First-principles data

When AsPRu in Pmn21 (gap: HSE06, wavelength: 365, period: 100, width: 30, height: 150) is calculated with an index that was given by hand (remark: with an index that was given by hand), the WGP ER (λ = 365 nm) is 59.6 dB, the transmission of the wire grid at 365 nm is 57 %, the film n at 365 nm is 4.08 and the k (film, λ = 365 nm) is 2.58. When Mn6Al5Si6 in Pmm2 is calculated with Meep, on r²SCAN+rVV10, the WGP ER (λ = 365 nm) is 50.8 dB and the transmission of the wire grid at 365 nm is 58 %. We ran Meep, on r²SCAN+U on IrO16V7 in Cmmm (gap: HSE06, wavelength: 365, period: 100, width: 30, height: 250) and found that its WGP ER (λ = 365 nm) is 31.9 dB and its transmission of the wire grid at 365 nm is 59 %. We ran Meep, on r²SCAN on Si4TaW in P4/mmm and found that its WGP ER (λ = 365 nm) is 60.3 dB and its transmission of the wire grid at 365 nm is 58 %. When ordered Ca3Al2Sb3.75As0.25 in Pm is calculated with Meep, on r²SCAN with the gap of HSE06 (remark: a lower bound), the WGP ER (λ = 365 nm) is 67.6 dB. When RhRu3Sc3Sn in R-3m is calculated with Meep, on r²SCAN, the WGP ER (λ = 365 nm) is 48.8 dB and the transmission of the wire grid at 365 nm is 60 %. When InGaSb2 in I-42d is calculated with Meep, on r²SCAN+rVV10 with the gap of HSE06, the WGP ER (λ = 365 nm) is 38.7 dB and the transmission of the wire grid at 365 nm is 60 %. When Nb7O10V2 in P4/mmm is calculated with Meep, on r²SCAN+U, the WGP ER (λ = 365 nm) is 21.6 dB and the transmission of the wire grid at 365 nm is 65 %.